First-principles data

At the DFT-PBEsol level, neutral interstitial O in ordered Ga0.2Al0.8As0.4Sb0.6 (P1, triclinic) (40-atom host supercell, chemical potentials taken from the elemental phases) shows a defect formation energy of -1.82 eV.

At the SevenNet-l3i5 (machine-learned potential) level, a neutral In vacancy (site 1 of 2) in ordered In0.375Ga0.625As (Fmm2, orthorhombic) (32-atom host supercell, chemical potentials taken from the elemental phases) shows a defect formation energy of 1.68 eV.

According to DFT-PBEsol, a neutral Br vacancy in ordered FrCl0.25Br0.75 (Pm-3m, cubic) (32-atom host supercell) (remark: doubtful: the moment doesn't fit the electron count, so bands are partly filled on this k-mesh) has a calculated widest gap near the Fermi level of 3.348 eV and a calculated gap between filled and empty levels of 0.000 eV.

According to DFT-PBEsol, the (010) surface of HfCo6Zn5 (Cmmm) (12.2 Å film) has a mean distance to the nearest neighbour of 2.456 Å, a distance between the film's outermost nuclei of 10.40 Å and a shortest distance between two atoms of 2.440 Å.

According to DFT-PBEsol, neutral interstitial B in Zr6N2O (Pnnm, orthorhombic) (36-atom host supercell) has a density of states within about 0.4 eV of the Fermi level of 0.625 states/eV per atom.

According to DFT-HSE06, Hg2MgS3 (Cm, monoclinic) has a volume of 24.9 Å³/atom.

According to vdW-DF-C09, a neutral Pb vacancy (site 2 of 3) in SnPb5Te6 (P2/m, monoclinic) (24-atom host supercell, chemical potentials taken from the elemental phases) (remark: doubtful: it includes the strain energy of another functional's geometry) has a defect formation energy of 2.15 eV.

According to MS-B86bl, Hg3TeSe2 (Pm) (remark: doubtful: it includes the strain energy of another functional's geometry) has an energy of mixing from HgSe and HgTe in the R3m structure of 8.649 meV/atom.

According to DFT-r2SCAN, a neutral V vacancy in MgIn2VO6 (R3) (40-atom cell) has a mean outward shift of the defect site's first shell of neighbours of 0.273 Å and a largest shift of a host atom of 0.360 Å.

According to HISS, a slab model of the (001) surface of IrGeSe (≈14-Å-thick layer with the outermost Se substituted by Te, indices in the ordered crystal's lattice basis) (remark: doubtful: this k-mesh is coarse for a metal) has a work function of 4.75 eV.

According to DFT-r2SCAN, Cd substituting for Ga in BaGaTaO5 (C2/c) (1 in 4) has a calculated widest gap near the Fermi level of 3.687 eV and a calculated gap between filled and empty levels of 0.000 eV.

According to PET-OMat-S+D3(BJ) (machine-learned potential), a neutral Bi vacancy (8-fold site) in HfZr2Ni4Bi4 (Fmm2) (33-atom cell, from the pure elements) has a defect formation energy of 4.35 eV.

At the DFT-PBEsol level, Ni4PdAl3 (P4/mmm) shows a volume of 11.9 Å³/atom.

At the DFT-r2SCAN level, ZrY2Sb3 (I4/mmm, tetragonal) shows a lattice constant a of 4.299 Å, a lattice constant c of 18.18 Å, a density of 6.269 g/cm³, a mean distance to the nearest neighbour of 2.994 Å and a shortest distance between two atoms of 2.948 Å.

According to DFT (LDA), a 2D slab of AsP (P3m1, trigonal) (1-layer-thick film) (remark: doubtful) has an electron affinity of 4.46 eV.

At the DFT-r2SCAN level, Sn2CdBeAs4 (100) (I-4, tetragonal) (film thickness 14.5 Å) shows an ionization energy of 4.92 eV.

According to DFT-HSE06, Ag4HfSc (101) (P4/mmm, tetragonal) (film thickness 13.0 Å) has a work function of 4.28 eV.

At the DFT-r2SCAN level, Al2IrLa (11-20) (R3m, rhombohedral) (film thickness 8.7 Å) shows a surface energy of 1.29 J/m2.

At the DFT-r2SCAN level, hexagonal niobium disilicide (0001) (film thickness 8.8 Å) shows a surface energy of 2.38 J/m2.

At the DFT-r2SCAN level, the (001) surface of Ag4Si (P-421c) (8.6 Å film) shows a density of states within about 0.2 eV of the Fermi level of 0.316 states/eV per atom.

At the DFT-PBEsol level, Co2NdB2 (I4/mmm, tetragonal) shows a net moment of 0.62 μB/atom. Measurements on it find a saturation moment per atom of 0.252 μB.

According to DFT-r2SCAN, Au6TiY (Pmm2, orthorhombic) has a lattice constant a of 4.817 Å, a lattice constant b of 6.150 Å and a lattice constant c of 4.953 Å.

At the DFT-PBEsol level, a neutral In vacancy (next to 4 As) in ordered In0.5Al0.5As0.5Sb0.5 (Cm, monoclinic) (32-atom host supercell, chemical potentials taken from the elemental phases) (remark: doubtful) shows a defect formation energy of 3.11 eV.

At the DFT-r2SCAN level, Nb at the Ta position (site 2 of 2) in Ta4SrO11 (P6322, hexagonal) (1 out of 8) shows a substitution energy of 0.75 eV.